Simulation summary

formula	case	functional	remark	k$_B$ T² d ln k/dT for the reaction from the adsorbed state at 250 °C [eV]	decadic logarithm of the rate coefficient in s⁻¹ for reaction out of the adsorbed state at 250 °C	log10 of the site-normalised forward rate (s⁻¹) at 250 °C, reverse step neglected
a-HfO$_2$ with a surface OH coverage of 6.7 per nm²	reaction Hf(NMe2)4 → HfC8H24N4(H)* (in which the surface's O-H bond parts, with what it took from the surface in brackets; Hf(NMe2)4 = tetrakis(dimethylamido)hafnium) at a full inhibitor layer of 1-hexyne (bound by BuCCH + OH* → C6H9* + H2O; 5.0 per nm²), 1.19 nm² cell, gas at 10 Pa	transition-state theory on optB88-vdW//r2SCAN+rVV10	not checked against measurements; a higher saddle may lie on the way; an unconfirmed saddle; one patch of a glass that a learned potential made; the inhibitors move aside, over an unknown barrier; with estimated vibrations	2.86	-17.6	-24.6